formula, space group, system, functional, remark, result, observed
La2Pd3AuSb4, "P-4m2, No. 115", "neutral missing Sb atom (v_Sb) (site 2 of 3), 30-atom cell, chemical potentials of the pure elements", PET-OMAD-S (machine-learned potential), doubtful: it relaxed to a cell whose proportions differ from the given one's by over 8%, formation enthalpy 0.91 eV, -
Li2TiTeO6, "R3, No. 146", "Li-site Mn (Mn_Li) (3-fold site), substitution level 1/8", HSE06, doubtful: it includes the strain energy of another functional's geometry, energy of substitution 1.65 eV, -
V3P(110) surface, "I-4, No. 82", 13.1 Å thick film, r²SCAN, -, average nearest-neighbor distance 2.370 Å; vertical distance between the film's topmost and bottommost nuclei 11.49 Å; min. internuclear distance 2.333 Å, -
Cu2SnP2(10-11) surface, "P-3m1, No. 164", 5.9 Å thick film, r²SCAN+D3(BJ), -, specific surface energy 0.80 J m⁻², -
Bi2InS4I, C2/m, "(010) surface, 9.8 Å film", r²SCAN, -, IP 5.92 eV, -
PdCu3, -, "film, in (100) orientation,, with a thickness of about 7 Å", HSE06, -, density of states within about 0.2 eV of the Fermi energy 0.229 states/eV per atom, -
Sc3RhPd2Ga3, "P-62m, No. 189", "neutral Rh antisite on the Sc site (Rh_Sc), cell size N_atoms = 27", SG4, -, density of states within about 0.4 eV of the Fermi energy 0.584 states/eV per atom, -
ScZrRuCo(110) surface, "F-43m, No. 216", 6.7 Å thick film, BEEF-vdW, doubtful: it includes the strain energy of another functional's geometry, specific surface energy 2.01 J m⁻², -
Co5Pd3, R3m, "(11-20) surface, 6.5 Å film", r²SCAN, -, work function Φ 4.47 eV, -
In3AlAs2Sb2, "P1, No. 1", "neutral missing In atom (v_In) (site 1 of 3), 32-atom cell, chemical potentials of the pure elements", PBEsol, doubtful, formation enthalpy 2.24 eV, -
SrRuSn3, "I4mm, No. 107", -, r²SCAN, -, volume 25.9 A^3/atom, -
MnNi3(0001) surface, "R-3m, No. 166", 16.2 Å thick film, HSE06, -, theoretical bandgap 0.00 eV, "bulk MnNi3 (ordered fcc, Pm-3m): band gap = 0 eV (metallic, no gap)"
chalcopyrite BeCN2, -, -, PBEsol, -, volume 6.1 A^3/atom, -
Co3Ag2Al3, C2, -, PBEsol+DMFT, -, largest long-lived d-shell local moment in the paramagnetic state 0.918 Bohr magnetons; largest instantaneous d-electron local moment 1.569 Bohr magnetons, -
Ta3W3Mo2, "Amm2, No. 38", "Ta-site Nb (Nb_Ta) (next to 2 Mo, 2 Ta and 4 W), substitution level 1/12", PBEsol, -, density of states within about 0.4 eV of the Fermi energy 0.554 states/eV per atom, -
In3Ga5P2As6, "Cm, No. 8", "As-site Se (Se_As) (site 2 of 6), substitution level 1/18", PET-OMat-S (machine-learned potential), -, energy of substitution -0.13 eV, -
L12 Pd3Sn, -, "Pd-site Re (Re_Pd), substitution level 1/24", MS-PBEl, "doubtful: the moment doesn't fit the electron count, so bands are partly filled on this k-mesh", theoretical energy gap between occupied and unoccupied states 0.000 eV, -
cadmium oxide, "Pm-3n, No. 223", -, HSE06, -, cell parameter a 6.245 Å; volumetric mass density 5.254 g/cm³; average nearest-neighbor distance 2.208 Å; min. internuclear distance 2.208 Å, CdO (Fm-3m): density = 8.11 g/cm³ (crystalline)
Ni6AuZn5, "P2/m, No. 10", -, r²SCAN, -, theoretical bandgap 0.00 eV, -
AgCd2AlTe4, "I-42m, No. 121", -, PBEsol, -, Debye characteristic temperature from elastic data 175.0 K, -
Cu2HgSiSSe3(010) surface, "Cm, No. 8", 8.0 Å thick film, r²SCAN+D3(BJ)+SOC, doubtful: it includes the strain energy of another functional's geometry, specific surface energy 0.61 J m⁻², -
Fe2CoAl(110) surface, "F-43m, No. 216", 9.9 Å thick film, HISS, "doubtful: the cells may be in different spin or electronic states, so their differences needn't come from the stated change", density of states within about 0.2 eV of the Fermi energy 0.168 states/eV per atom; spin polarisation near the Fermi level 67.53 %; largest local spin magnetic moment μ_spin 3.190 Bohr magnetons, -
Na5LiBi2O8, Cmmm, -, HLE16, doubtful, directionally averaged hole effective mass (harmonic mean) 3.477 mₑ, -
tetragonal sodium thioantimonate(001) surface, "P-421c, No. 114", 10.8 Å thick film, PBEsol, -, electron affinity (EA) 4.14 eV, -
Ti3In2, -, "film, in (10-11) orientation,, thickness ≈ 8 Å, indexed as {411} in the underlying cubic cell, Al substituted for the outermost In", HSE06, -, total magnetic moment per atom 0.71 Bohr magnetons per atom, -
TiVGe, "I4/mmm, No. 139", "neutral Ti antisite on the Ge site (Ti_Ge), 30-atom cell, chemical potentials of the pure elements", PBEsol, -, formation enthalpy 3.50 eV, -
BaLaAgS3, "Cmcm, No. 63", -, r²SCAN, -, theoretical max. energy gap near E_F 2.196 eV; theoretical energy gap between occupied and unoccupied states 2.196 eV, -
Ta2Si, I4/mcm, "Ag substituting for Ta, 1 in 16", MS-PBEl, -, density of states within about 0.4 eV of the Fermi energy 0.545 states/eV per atom, -
VCuAl, -, "(001) film, about 8 Å thick", WC, -, work function Φ 4.61 eV, -
Pd2InAl, P4/mmm, "(110) surface, 17.3 Å film", PBEsol, -, work function Φ 4.66 eV, -
MgCd2HgS4, "P3m1, No. 156", "neutral missing Mg atom (v_Mg), cell size N_atoms = 32", r²SCAN, "doubtful: the moment doesn't fit the electron count, so bands are partly filled on this k-mesh", net magnetic moment of the simulation cell (spin only) 1.579 Bohr magnetons; largest local spin magnetic moment μ_spin 0.296 Bohr magnetons, -
cobalt pyrovanadate(110) surface, "C2/m, No. 12", 9.8 Å thick film, HSE06, -, total magnetic moment per atom 0.55 Bohr magnetons per atom, -